DFT results

rock-salt rubidium fluoride (Fm3̄m, No. 225), uniaxial strain ε = +2% along [001] by r²SCAN (remark: doubtful) => hole effective mass mh* harmonically averaged over directions 2.804 mₑ
CS₂ (carbon disulfide) (P4₂/mnm, No. 136), 1.5 GPa by HISS (remark: doubtful) => hole effective mass mh* harmonically averaged over directions 0.746 mₑ
C₁₈H₁₀S₄ (P1̄, No. 2), 2 GPa by rVV10 (remark: doubtful) => hole effective mass mh* harmonically averaged over directions 0.858 mₑ
Mg₄SSe₂Te (Ama2, No. 40) by N12 => hole effective mass mh* harmonically averaged over directions 0.516 mₑ, GH 16.66 GPa, E_Hill 44.65 GPa, frequency of the highest optical mode at Γ in the computed cell 337.0 cm⁻¹, median photon energy hν for optical transitions 5.955 eV, relative energy vs. I4̄2m ordering 13.40 meV atom⁻¹
α-silver gallium oxide, uniaxial strain ε = +0.8% along [0001] by LAK => hole effective mass mh* harmonically averaged over directions 0.913 mₑ, energy difference ΔE with respect to the unstrained lattice 0.837 meV atom⁻¹, σ_uniaxial (tensile > 0) 3.406 GPa
Ca₃GeSe₄ (P4/mmm, No. 123) by r²SCAN => hole effective mass mh* harmonically averaged over directions 0.166 mₑ, GH 35.72 GPa, E_Hill 87.74 GPa, elastic modulus C11 102.5 GPa, elastic modulus C12 42.18 GPa
C₃H₁₂GaN (R3m, No. 160), 2 GPa by rVV10 (remark: doubtful) => hole effective mass mh* harmonically averaged over directions 1.497 mₑ
r-BN (R3m), +4.5% shear strain between [1-100] and [11-20] by AK13 (remark: doubtful) => hole effective mass mh* harmonically averaged over directions 1.101 mₑ
AuAg₂RbSe₂ (C2/m, No. 12) by GGA-PBEsol => hole effective mass mh* harmonically averaged over directions 0.456 mₑ
y-yttrium pyrosilicate, -1% biaxial strain parallel to (001) by GGA-PBEsol (remark: doubtful) => hole effective mass mh* harmonically averaged over directions 4.211 mₑ
SbAl7P2As6 (Pm) by HLE17 (remark: doubtful) => hole effective mass mh* harmonically averaged over directions 0.755 mₑ
C₆H₉TlF₃NO (P2₁/c, No. 14) by LDA (remark: doubtful) => hole effective mass mh* harmonically averaged over directions 6.625 mₑ
Li₄CaSb₂ (R3̄m, No. 166) by GGA-PBEsol => hole effective mass mh* harmonically averaged over directions 0.267 mₑ
MgAl2Se4 (R-3m) by r²SCAN+D3(BJ) => hole effective mass mh* harmonically averaged over directions 0.795 mₑ
Cd₃MgSe₃Te (Amm2, No. 38) by r²SCAN => hole effective mass mh* harmonically averaged over directions 0.290 mₑ, GH 15.30 GPa, E_Hill 41.47 GPa, VRH Poisson's ratio 0.355, longitudinal wave speed cL in a polycrystal 3.668 km s⁻¹
C₆H₅FN₂ (P1̄, No. 2), 4 GPa by HSE06+D3 (remark: doubtful) => hole effective mass mh* harmonically averaged over directions 3.769 mₑ
spinel ZnGa2O4 (Fd-3m) by r²SCAN => hole effective mass mh* harmonically averaged over directions 1.601 mₑ
cubic perovskite potassium manganese chloride, 4 GPa by r²SCAN => hole effective mass mh* harmonically averaged over directions 1.131 mₑ, largest local spin magnetic moment μ_spin 4.387 μ_B [experiment: KMnCl3 (orthorhombic, Pnma) at ambient pressure: ordered moment 3.78 μB (for Mn, 1.4 K)]
HfAl2F8 (C2/m), +2% biaxial strain in the (010) plane, other dimensions held by GLLB-SC (remark: doubtful) => hole effective mass mh* harmonically averaged over directions 2.649 mₑ
GaAl4Sb2As3 (I-4m2) by r²SCAN => hole effective mass mh* harmonically averaged over directions 0.226 mₑ, GH 39.78 GPa, E_Hill 99.58 GPa, elastic modulus C11 128.2 GPa, elastic modulus C12 25.39 GPa
LiScHf2O6 (R3) by N12-SX (remark: doubtful) => hole effective mass mh* harmonically averaged over directions 2.122 mₑ
Ga₂CdSiAs₄ (I4̄2m, No. 121) by GGA-PBEsol => hole effective mass mh* harmonically averaged over directions 0.066 mₑ, GH 37.25 GPa, E_Hill 94.71 GPa, elastic modulus C11 104.9 GPa, elastic modulus C12 50.96 GPa
Y₂SeO₆ (I4̄2m, No. 121), -3% biaxial strain parallel to (110) by LDA (remark: doubtful) => hole effective mass mh* harmonically averaged over directions 1.715 mₑ
zinc-blende MgSe (F-43m), +3.38% shear strain between [001] and [110] by WC => hole effective mass mh* harmonically averaged over directions 0.506 mₑ